DFT results

When ScAsO₃ [R3m] (calculated at 300 K) is calculated with DFT (r2SCAN), the κL is 12 W/mK, the kL (no isotope scattering) is 12 W/mK, the lattice thermal conductivity at a grain size of 100 nm is 6.2 W/mK, the thermal diffusivity due to phonons is 5.6 mm²/s, the ρc_v is 2.18 MJ/(m³ K) and the anharmonic phonon linewidth as a percentage of phonon frequency (weighted by heat capacity) is 2.0.
When BaSnTeO6 [P312] (at 300 K) is calculated with DFT (r2SCAN), the frequency at which the normalised accumulated lattice thermal conductivity reaches 50% is 62 cm⁻¹ and the frequency at which the normalised accumulated lattice thermal conductivity reaches 90% is 180 cm⁻¹.
When La3Ga5GeO14 [P321] is calculated with DFT (r2SCAN) (remark: has imaginary modes), the high-frequency dielectric constant ε∞ is 3.81, the n is 1.95, the birefringence δ is 0.002, the optical reflectivity at photon energies below Eg is 0.104, the electronic polarisability is 34.3 Å³ per formula unit and the wavenumber of the highest-lying longitudinal polar phonon is 760 cm⁻¹.
We ran DFT (r2SCAN) on Pr3UO6Cl3 [P63/m] (at 600 K) and found that its intragrain lattice thermal conductivity along a for a grain size of 100 nm is 0.76 W/mK, its lattice thermal conductivity along the b axis within a single 100 nm grain is 0.76 W/mK and its κL along c in a single 100 nm grain is 1.5 W/mK.
We ran DFT (r2SCAN) on LiGaSiO4 [R3] (remark: signs depend on the cell's orientation) and found that its piezoelectric polarisation per unit strain, e11 is 0.01 C/m², its piezoelectric polarisation per unit strain, e14 is 0.00 C/m², its piezoelectric polarisation per unit strain, e15 is -0.03 C/m², its piezoelectric polarisation per unit strain, e22 is 0.03 C/m², its piezoelectric polarisation per unit strain, e31 is -0.02 C/m² and its piezoelectric polarisation per unit strain, e33 is 0.11 C/m².
When 2-MnP4 [P-1] is calculated with DFT (r2SCAN), the wavenumber of the highest-lying longitudinal polar phonon is 534 cm⁻¹.
We ran DFT (r2SCAN) on alpha-zinc orthosilicate (calculated at 600 K) and found that its κL along a is 2.4 W/mK, its κ_lat (b axis) is 2.4 W/mK and its κph ∥ c is 4.0 W/mK.
We ran r2SCAN+SOC on mobile holes (h⁺) in Zn₂VN₃ [Cmc2₁] and found that its Seebeck coefficient (1e+18 cm⁻³ doping, 300 K) is 586 μV/K, its Seebeck coefficient (1e+19 cm⁻³ doping, 300 K) is 389 μV/K, its Seebeck coefficient (1e+20 cm⁻³ doping, 300 K) is 202 μV/K and its Seebeck coefficient (1e+21 cm⁻³ doping, 300 K) is 66 μV/K.
We ran r2SCAN+U on Fe5O8 [C2/m] and found that its 1D u_rms(Fe) at 298 K is 0.074 Å and its 1D u_rms(O) at 298 K is 0.081 Å.
We ran DFT (r2SCAN) on MgGa₂SiAs₄ [I-42m] (remark: signs depend on the cell's orientation) and found that its d14 coefficient for second-harmonic generation is -95.9 pm/V.
When the Si 2p core level of Ti3SiC2 [P63/mmc] (reference: silicon, in space group 227) is calculated with DFT (r2SCAN), the binding energy relative to the Fermi level is 98.74 eV, the core-level ΔEb is -0.05 eV, the ΔBE (initial-state contribution) is 0.45 eV and the relaxation contribution to the binding energy shift is -0.50 eV.
When La2MgPtO6 [R-3] is calculated with DFT (r2SCAN), the maximum phonon frequency is 705 cm⁻¹, the highest LO phonon frequency at Γ is 699 cm⁻¹, the phonon band centre is 325 cm⁻¹, the first-moment Debye temperature is 623 K, the largest frequency gap in the phonon band structure is 73 cm⁻¹ and the E_ZPE is 60.4 meV atom⁻¹.
When β-dizinc pyrophosphate [C2/m] is calculated with DFT (r2SCAN) (remark: without LO-TO splitting), the highest phonon wavenumber at q = 0 (without LO–TO splitting) is 1120 cm⁻¹.
We ran DFT (r2SCAN) on MgNi₃B₂ [P6₄22] (remark: without LO-TO splitting) and found that its highest phonon wavenumber at q = 0 (without LO–TO splitting) is 702 cm⁻¹.
When Ba₂Y(BO₃)₂Cl [P2₁/m] is calculated with DFT (r2SCAN), the static dielectric constant κ is 11.
We ran DFT (r2SCAN) on BaAuSF [Cmme] and found that its wavenumber ν̃ of the most intense IR line is 242 cm⁻¹, its highest infrared intensity among the vibrational modes is 340 km/mol, its total infrared intensity is 927 km/mol and its wavenumber of the highest-lying longitudinal polar phonon is 331 cm⁻¹.
When double perovskite strontium aluminum tantalate [Fm-3m] is calculated with DFT (r2SCAN), the wavenumber ν̃ of the most intense IR line is 278 cm⁻¹, the highest infrared intensity among the vibrational modes is 5084 km/mol, the total infrared intensity is 10469 km/mol and the wavenumber of the highest-lying longitudinal polar phonon is 778 cm⁻¹.
We ran DFT (r2SCAN) on ordered SnSe₀.₅S₀.₅ [Pmn2₁] and found that its refractive index na (E ∥ a) is 3.855, its refractive index for light polarized along the b axis is 3.680 and its refractive index for light polarized along the c axis is 3.590.
We ran r2SCAN+rVV10 on C₁₄H₂₄Cl₁₂MnN₈Nb₆ [Fm-3m] and found that its average second-order on-site IFC of Mn atoms is 102 N/m, its average second-order on-site IFC of Nb atoms is 335 N/m, its average second-order on-site IFC of C atoms is 792 N/m, its average second-order on-site IFC of N atoms is 687 N/m, its average second-order on-site IFC of H atoms is 234 N/m and its average second-order on-site IFC of Cl atoms is 108 N/m.
We ran DFT (r2SCAN) on ScZrN2 [R-3m] and found that its plasma frequency is 6.5 eV, its square root of the mean-square Fermi velocity is 0.89 ×10⁶ m/s, its density of states at the Fermi level for both spins is 0.24 per eV per atom, its dimensionless electron–phonon coupling (EPC) strength λ is 0.54, its transport electron-phonon coupling constant is 0.66 and its phonon energy ħω where cumulative λtr(ω) reaches λtr/2 is 38 meV.
When DyWO₄Cl [C2/m] is calculated with DFT (r2SCAN), the average second-order on-site IFC of Dy atoms is 193 N/m, the average second-order on-site IFC of W atoms is 1066 N/m, the average second-order on-site IFC of O atoms is 284 N/m and the average second-order on-site IFC of Cl atoms is 69 N/m.
When Cd2GeP4 [Pnma] is calculated with DFT (r2SCAN), the phonon free energy at 50 K is 40 meV atom⁻¹, the phonon free energy at 100 K is 36 meV atom⁻¹, the phonon free energy at 200 K is 19 meV atom⁻¹, the phonon free energy at 298 K is -8 meV atom⁻¹, the phonon free energy at 600 K is -131 meV atom⁻¹ and the phonon free energy at 1000 K is -353 meV atom⁻¹.
When GaPO3S [P1] is calculated with DFT (r2SCAN), the cv at 298 K is 0.573 kJ/(kg K).
We ran DFT (r2SCAN) on Ruddlesden-Popper dibarium stannate [I4/mmm] and found that its average total dielectric constant (electronic + ionic) is 17.6, its mean polar optical phonon energy is 53 meV and its average phonon energy is 33 meV.